Computed values

Compound & Symmetry & System & Theory & Remark & Result \\
\hline
Au2Cu2SbSn & I4mm, No. 107 & neutral missing Au atom (v_Au) (next to 1 Au, 4 Cu, 4 Sb and 1 Sn), supercell size: 30 atoms & DFT-r2SCAN & - & density of states within about 0.4 eV of the Fermi level 0.330 states/eV per atom \\
PdPt3Si8 & C2/m & - & DFT-HSE06 & - & theoretical band gap 0.00 eV \\
CoHfSi & Pnma, No. 62 & (001) face, 14.0 Å thick film & r²SCAN+rVV10+SOC & - & density of states within about 0.2 eV of the Fermi level 0.777 states/eV per atom \\
RbCaCO3F & P-6m2 & (11-20) surface, 5.1 Å film & r²SCAN+D3(BJ)-ATM & - & ionization potential 5.79 eV \\
Rh5In6 & Immm & - & DFT-HSE06 & - & theoretical band gap 0.00 eV \\
Al7Ni & Fm-3m, No. 225 & Si-for-Al substitution (Si_Al) (next to 12 Al), 1-in-28 replacement & DFT (LDA) & doubtful: it includes the strain energy of another functional's geometry & substitution energy 0.16 eV \\
IrPt3Sb8 & R-3, No. 148 & - & DFT-HSE06 & - & theoretical band gap 0.00 eV \\
Al2AsGaN2 & P3m1, No. 156 & Zn-for-Al substitution (Zn_Al) (site 3 of 4), 1-in-16 replacement & r²SCAN+D4 & - & density of states within about 0.4 eV of the Fermi level 0.070 states/eV per atom \\
tau-MnAl & P4/mmm & Ir substituting for Mn, 1 in 16 & PBEsol+DMFT & - & largest lasting moment of a d shell in the paramagnet 2.645 μB; largest instantaneous moment of a d shell 3.001 μB \\
AuBiCa & F-43m, No. 216 & (110) face, 4.8 Å thick film & DFT-r2SCAN & - & mean distance to the nearest neighbour 2.839 Å; distance between the film's outermost nuclei 2.541 Å; shortest distance between two atoms 2.800 Å \\
In3Sc2Se6Y & C2/m, No. 12 & Tl-for-In substitution (Tl_In) (site 1 of 2), 1-in-9 replacement & DD-r²SCANH & - & theoretical widest gap near the Fermi level 1.051 eV; theoretical gap between filled and empty levels 1.051 eV \\
gold (Au) & - & substitutional Ag dopant (Ag_Au), Ag doping level: 3.7% & DFT-PBEsol & - & density of states within about 0.4 eV of the Fermi level 0.279 states/eV per atom \\
MgPdPt4Sb & P4/mmm, No. 123 & neutral Pd-on-Sb antisite (Pd_Sb), pure-element reservoirs, 28-atom supercell & DFT-PBEsol & doubtful & formation energy 2.57 eV \\
Cd5B3O9Cl & Cm & neutral Cd vacancy (next to 2 Cl and 4 O), 36-atom cell, from the pure elements & DFT-PBEsol & - & formation energy 4.37 eV \\
β-Si3N4 & P63/m & Nb substituting for Si, 1 in 18 & DFT-r2SCAN & doubtful: differences from other cells or methods may come from unequal k-meshes, smearings or other settings & largest spin moment on one atom 0.459 μB \\
In2Ga4P5As & R3 & S substituting for P (next to 4 Ga), 1 in 10 & DFT-PBEsol & - & substitution energy 0.47 eV \\